Calculated properties

We ran DFT-HSE06 on Ca4Mg (I4/m) and found that its energy of formation is -0.01 eV per atom.

We ran r2SCAN+D3(BJ)-ATM on CuAgAu (Imm2, no. 44) and found that its energy of formation is 0.02 eV per atom.